DFT results

compound  symmetry  case  experimental value  functional  remark  result
Pd5CuSe8  I-4m2  -  -  r2SCAN+D3(BJ)-ATM  -  density of states within about 0.4 eV of the Fermi energy 0.468 states/eV per atom
Ti6Rh8NiPd  I4/mmm  -  -  OFR2  doubtful: the average over energy may be far from the value at the Fermi level itself, and can even change the other way  density of states within about 0.4 eV of the Fermi energy 0.732 states/eV per atom
La₂Ir₄AsP₃  P4̄m2  substitutional lead impurity at the arsenic site (Pb_As), site fraction 1/4  -  DFT (r2SCAN)  -  density of states within about 0.4 eV of the Fermi energy 0.469 states/eV per atom
YScSb2  R-3m  -  -  hybrid DFT (HSE06)  -  density of states within about 0.4 eV of the Fermi energy 0.115 states/eV per atom
Ag2Cu7Al3  Imm2  neutral Al vacancy (next to 2 Ag and 10 Cu), 36-atom cell  -  DFT (PBEsol)  -  density of states within about 0.4 eV of the Fermi energy 0.302 states/eV per atom
1T-VSe2  P-3m1  Bi substituting for Se, 1 in 18  -  v2-sregTM  doubtful: the cells may differ in a second way, such as a distortion that only some of them made, so their differences needn't come from the stated change  density of states within about 0.4 eV of the Fermi energy 0.557 states/eV per atom; degree of spin polarisation around EF 40.74 %; net μ_spin per cell 9.809 μ_B; maximum local spin moment 1.338 μ_B
ZrTaAlC  P6₃mc  substitutional oxygen impurity at the carbon site (O_C), O doping level: 5.56%  -  DFT (LDA)  -  density of states within about 0.4 eV of the Fermi energy 0.337 states/eV per atom
NiFe  R3m  -  Fe0.5Ni0.5 (alloy, Fm-3m): ordered moment = 2.6 μB (for Fe, neutron diffraction and magnetometry)  DFT (PBEsol)  -  density of states within about 0.4 eV of the Fermi energy 1.160 states/eV per atom; degree of spin polarisation around EF -29.91 %; maximum local spin moment 2.481 μ_B
delafossite CuFeO2  R-3m  Zn substituting for Cu, 25% Zn  -  DFT (PBEsol)  doubtful: two programs disagree under PBEsol  density of states within about 0.4 eV of the Fermi energy 0.578 states/eV per atom; degree of spin polarisation around EF -48.25 %
Nb₂AlC MAX phase  P6₃/mmc  substitutional calcium impurity at the niobium site (Ca_Nb), Ca doping level: 25%  -  DFT (PBEsol)  -  density of states within about 0.4 eV of the Fermi energy 0.548 states/eV per atom
Ti3CrN4  Pmmm  Mn substituting for Ti (site 2 of 2), 1 in 12  -  r2SCAN+rVV10  -  density of states within about 0.4 eV of the Fermi energy 0.359 states/eV per atom; degree of spin polarisation around EF -7.01 %; net μ_spin per cell 13.04 μ_B; maximum local spin moment 3.793 μ_B
LaIrCoP2  I-4m2  neutral Ir-on-La antisite, 25-atom cell  -  DFT (PBEsol)  -  density of states within about 0.4 eV of the Fermi energy 0.589 states/eV per atom